Calculated properties

Compound; Space group; Theory; Volume per atom [Å³ per atom]
Ta3Ge2Si4; C222; DFT (PBE); 15.3